Computed values

According to harmonic transition-state theory on optB88-vdW//rev-vdW-DF2, the decomposition of surface-bound CH3NHCH to surface-bound CH3NHC and hydrogen adatom on W(110) (remark: the same calculation in rev-vdW-DF2 missed its lab check on barriers) has a log10 of the rate constant of the forward reaction in s⁻¹ at 200 °C of 10.8, a log10 of the rate constant of the forward reaction in s⁻¹ at 300 °C of 11.2, a log10 of the rate constant of the forward reaction in s⁻¹ at 400 °C of 11.5 and a log10 of the reverse rate constant in s⁻¹ at 300 °C, per site at unit coverages of 5.3.
According to RPBE//rev-vdW-DF2, SiClI(ads) → SiCl(ads) + I(ads) on NiSi(111) with mixed Ni/Si termination (remark: the surface itself rearranges; a bond is so stretched that an adsorbate may be little more than its pieces; the saddle has no imaginary mode on a rigid slab; the barrier may be too low, as DFT didn't follow the whole path) has an ETS − EIS, with the adsorbed reactant as initial state of 0.03 eV.
At the ωB97X-D3(BJ) level, a ligand-transfer intermediate in the gas-phase reaction MoOCl3 + AlH3 → MoH(O)Cl2 + AlH2Cl (doublet, with both the old and the new bonds) shows an entropy change from the isolated reactants at 298 K and 1 bar of -157.8 J/(mol K), a length of the additional Mo-Al bond between the two reactants of 2.96 Å, a Mayer bond order of the extra molybdenum–aluminum bond connecting the two reactant fragments of 0.27, a net charge of the first reactant fragment from Hirshfeld population analysis of 0.00 e and a net spin population (α − β) on the first reactant moiety of 0.98.
At the RPBE level, the Σ51 (1 1 10)[1-10] symmetric tilt grain boundary in bcc Nb (remark: not checked against measurements) shows a work of separation into two free surfaces of 3.64 J/m².
According to rev-vdW-DF2, an ordered monolayer of the phosphonic acid C12H11O3P (R-PO(OH)2 → RPO3H* + H*, R = biphenyl-4-yl, H* on a surface anion) on unmodified HfO2(-111) in the monoclinic phase (remark: this kind of calculation missed its lab check; at one density or more, a proton has passed between the heads, so the equation gives their average form) has a surface coverage giving the lowest energy per molecule, out of 2.29 and 4.58 of 2.29 molecules/nm².
According to RPBE//rev-vdW-DF2, the dissociation of adsorbed SiH2I2 into adsorbed SiHI2 and adsorbed H on the Ru/Si-terminated (110) surface of CsCl-type RuSi (remark: not checked against measurements) has an energy of reaction with all species adsorbed separately of -0.22 eV.
According to r2SCAN+rVV10, wurtzite AlN alloyed with Y at 8.33% of the cation sites ((0001) film, +1% biaxial strain, one Al44Y4N48 SQS) (remark: this method missed its lab check) has a basal-plane high-frequency permittivity ε∞,11, 3 ∥ c of 4.48 and an extraordinary component of the high-frequency dielectric tensor, E ∥ c of 4.63.
At the r2SCAN level, an In atom (bonded to 5 O; to 6 O without the defect; 2.43 Å from the defect) at an O vacancy holding one H (charge +1; as H on metal; the missing O was bonded to 2 In and 2 Zn; nearest metals Zn at 1.8 Å, In at 2.2 Å, In at 2.4 Å, Zn at 2.6 Å and Zn at 3.0 Å) in amorphous indium-zinc oxide (1:3 In:Zn) (remark: not checked against measurements; a learned potential made the glass; without the cell's charged background, about 0.2 eV higher per unit of positive charge; with the core hole its sign may differ) shows an In 1s binding energy shift in the initial-state approximation, relative to the In mean in the pristine film of 0.39 eV and an initial-state chemical shift of the In 1s XPS binding energy from the same atom's defect-free value of 0.46 eV.
According to ωB97X-D3(BJ), gaseous GaCl(NMe2)2⁻ (doublet, anion of: chlorobis(dimethylamido)gallium) has a zero-point energy of 4.446 eV.
According to CCSD(T)//ωB97X-D3(BJ), the gas-phase dissociative ionization e⁻ + InMe(O2CH) → InMe⁺ + O2CH + 2 e⁻ (remark: not checked against measurements) has a thermodynamic energy threshold E_thr at 0 K of 10.50 eV.
According to r2SCAN, a Zn atom (bonded to 4 O at 1.92 to 2.05 Å) in amorphous In-Zn oxide (In:Zn = 5:1) (defect-free, quenched sample 1) (remark: such values missed their lab check; a learned potential made the glass) has a nuclear quadrupole coupling constant C_Q of ⁶⁷Zn of 19.9 MHz and a η (EFG) of 0.74.
According to r2SCAN+rVV10, atomic O adsorbed on bare θ-TaN(0001), ending in Ta (θ = 1.12 nm⁻²) (remark: the surface is metastable, as it has a lower form) has a surface deformation energy of 0.03 eV, an interaction energy between the deformed adsorbate and the deformed surface of -8.66 eV, a nonlocal dispersion component of E_ads of -0.11 eV, a change in vibrational zero-point energy (ZPE) due to adsorption of 0.08 eV and a highest harmonic wavenumber of the adsorbate of 554 cm⁻¹.
At the HSE06+D3(BJ)//r2SCAN+rVV10 level, Cu/β-Si3N4(0001) (single adatom, clean surface) (remark: the same calculation in r2SCAN+rVV10 missed its lab check on metal adatoms; the surface is metastable, as it has a lower form) shows an adatom adsorption energy E_ads (gas-phase atom as zero, negative if bound) of -3.214 eV.
According to r2SCAN, an O atom (bonded to 2 In and 1 Ga; 3.67 Å from the defect) at interstitial H (charge +1; as a hydroxyl; nearest metals Zn at 2.3 Å, Zn at 2.3 Å, Zn at 2.5 Å, In at 2.6 Å and In at 2.7 Å) in amorphous In-Ga-Zn oxide (In:Ga:Zn = 3:1:2) (remark: not checked against measurements; a learned potential made the glass; without the cell's charged background, about 0.2 eV higher per unit of positive charge; with the core hole its sign may differ) has an O 1s binding energy shift in the initial-state approximation, relative to the O mean in the pristine film of 0.17 eV and an initial-state chemical shift of the O 1s XPS binding energy from the same atom's defect-free value of 0.12 eV.
According to r2SCAN+rVV10, the band of the bend of CH bonded to two C and Hf (mixed with the C-C stretch of CH bonded to two C and Hf; the highest in wavenumber of 6 such; 2 modes per cell) at the reacting site after the step O-Hf(C5H5)(NMe2)2* → O-HfH(C5H5)(NMe2)* + MeN=CH2 (earlier: HfCp(NMe2)3 binds at O-H and loses NMe2 as HNMe2) on OH-terminated α-cristobalite SiO2(101) with 4.9 single Si-OH groups per nm² (1.6 nm² supercell) (remark: the product may have lower forms) has a share of the assigned vibration in the band of 56 %.
At the r2SCAN+rVV10 level, the removal of one surface atom as AlH3(g) on initially unpassivated RuAl(110) with hydrogen adsorbed to an areal density of 12.0 atoms/nm² (surface unit cell of 1.00 nm²) (remark: not checked against measurements; an upper bound; r2SCAN+rVV10's magnetism here may be an artefact) shows an energy required for removal at the least strongly held site found, any ligands being taken from the surface of 6.86 eV.